Simulation summary

CsSnPS4 [Pnma] by r2SCAN+rVV10 → mean Bader charge on cesium atoms 0.83 e, mean Bader charge on tin atoms 1.14 e, mean Bader charge on phosphorus atoms 1.63 e, mean Bader charge on sulfur atoms -0.90 e
BaAu2GaSn [I-4m2] by r2SCAN → mean Bader charge on barium atoms 1.34 e, mean Bader charge on gold atoms -1.00 e, mean Bader charge on gallium atoms 0.29 e, mean Bader charge on tin atoms 0.37 e
NdCoSb3 [Pbcm] by r2SCAN → mean Bader charge on neodymium atoms 1.51 e, mean Bader charge on cobalt atoms -0.23 e, mean Bader charge on antimony atoms -0.43 e
Sc3Si [Pnma] by r2SCAN → mean Bader charge on scandium atoms 0.96 e, mean Bader charge on silicon atoms -2.88 e
VPd6Bi [P4/mmm] by r2SCAN → mean Bader charge on vanadium atoms 1.27 e, mean Bader charge on palladium atoms -0.32 e, mean Bader charge on bismuth atoms 0.65 e
(NH4)2ReCl6 [Fm-3m] by r2SCAN+rVV10 → mean Bader charge on nitrogen atoms -1.13 e, mean Bader charge on hydrogen atoms 0.49 e, mean Bader charge on rhenium atoms 1.83 e, mean Bader charge on chlorine atoms -0.59 e
Pt3Zn5 [Cmmm] by r2SCAN → mean Bader charge on platinum atoms -0.83 e, mean Bader charge on zinc atoms 0.50 e
Ni6Rh5Pt [Immm] by r2SCAN → mean Bader charge on nickel atoms 0.24 e, mean Bader charge on rhodium atoms -0.17 e, mean Bader charge on platinum atoms -0.57 e
Y4Rh7Ge6 [Im-3m] by r2SCAN → mean Bader charge on yttrium atoms 1.77 e, mean Bader charge on rhodium atoms -0.78 e, mean Bader charge on germanium atoms -0.27 e
Na4Al3Ta(PO4)6 [P1] by r2SCAN → mean Bader charge on sodium atoms 0.90 e, mean Bader charge on aluminum atoms 2.63 e, mean Bader charge on tantalum atoms 3.15 e, mean Bader charge on phosphorus atoms 3.91 e, mean Bader charge on oxygen atoms -1.59 e
SrCo2Si [P6_3/mmc] by r2SCAN → mean Bader charge on strontium atoms 1.34 e, mean Bader charge on cobalt atoms -0.40 e, mean Bader charge on silicon atoms -0.54 e
K2CuMnCl5 [Cmc2_1] by r2SCAN+U+rVV10 → mean Bader charge on potassium atoms 0.85 e, mean Bader charge on copper atoms 0.61 e, mean Bader charge on manganese atoms 1.45 e, mean Bader charge on chlorine atoms -0.76 e
K2Mn3V2O8(CO3) [P63/m] by r2SCAN+U → mean Bader charge on potassium atoms 0.87 e, mean Bader charge on manganese atoms 1.60 e, mean Bader charge on vanadium atoms 2.26 e, mean Bader charge on carbon atoms 2.36 e, mean Bader charge on oxygen atoms -1.22 e
TiTaMnCo [P4mm] by r2SCAN → mean Bader charge on titanium atoms 1.28 e, mean Bader charge on tantalum atoms 0.76 e, mean Bader charge on manganese atoms -0.93 e, mean Bader charge on cobalt atoms -1.11 e
Y6Bi2SbTe3 [C2/m] by r2SCAN+rVV10 → mean Bader charge on yttrium atoms 1.68 e, mean Bader charge on bismuth atoms -1.78 e, mean Bader charge on antimony atoms -1.92 e, mean Bader charge on tellurium atoms -1.54 e
CsK2Mg2F7 [I4/mmm] by r2SCAN → mean Bader charge on cesium atoms 0.90 e, mean Bader charge on potassium atoms 0.89 e, mean Bader charge on magnesium atoms 1.80 e, mean Bader charge on fluorine atoms -0.90 e
AcSnSbO6 [P-31c] by r2SCAN → mean Bader charge on actinium atoms 2.43 e, mean Bader charge on tin atoms 2.56 e, mean Bader charge on antimony atoms 3.05 e, mean Bader charge on oxygen atoms -1.34 e
barium cadmium niobate (Ba3CdNb2O9) [P-3m1] by r2SCAN → mean Bader charge on barium atoms 1.61 e, mean Bader charge on cadmium atoms 1.34 e, mean Bader charge on niobium atoms 2.82 e, mean Bader charge on oxygen atoms -1.31 e
LaRuGeO [P4/nmm] by r2SCAN+rVV10 → mean Bader charge on lanthanum atoms 1.99 e, mean Bader charge on ruthenium atoms -0.47 e, mean Bader charge on germanium atoms -0.15 e, mean Bader charge on oxygen atoms -1.36 e
Sr5Al6 [P-6m2] by r2SCAN → mean Bader charge on strontium atoms 1.22 e, mean Bader charge on aluminum atoms -1.02 e
C19H14NP [P-1] by r2SCAN+rVV10 → mean Bader charge on carbon atoms -0.07 e, mean Bader charge on hydrogen atoms 0.07 e, mean Bader charge on phosphorus atoms 1.70 e, mean Bader charge on nitrogen atoms -1.27 e
CaY12Ni6 [Im-3] by r2SCAN → mean Bader charge on calcium atoms 0.93 e, mean Bader charge on yttrium atoms 0.90 e, mean Bader charge on nickel atoms -1.95 e
HfTiP2 [P63mc] by r2SCAN → mean Bader charge on hafnium atoms 1.76 e, mean Bader charge on titanium atoms 1.52 e, mean Bader charge on phosphorus atoms -1.64 e
Sc5Ni6Al [Immm] by r2SCAN → mean Bader charge on scandium atoms 1.49 e, mean Bader charge on nickel atoms -1.43 e, mean Bader charge on aluminum atoms 1.15 e